Computed values

compound	system	theory	remark	C 1s XPS peak shift in binding energy, referenced to C with bonds to 2 H, N and C in Hf(NEtMe)4 vapour [eV]
hydroxylated α-cristobalite SiO2(101) (single silanols, 4.9 OH/nm²)	C atom (in C6H15HfN2; bonded to H, N, C and Hf) of the adsorbed product of the step O-Hf(NEtMe)3* → O-Hf(NEtMe)(NMeCHMe)* + HNEtMe (earlier: Hf(NEtMe)4 binds at O-H and loses NEtMe as HNEtMe), coverage 0.61 per nm²	PBEsol ΔSCF on r2SCAN+rVV10 geometries	not checked against measurements; the product may have lower forms	-1.84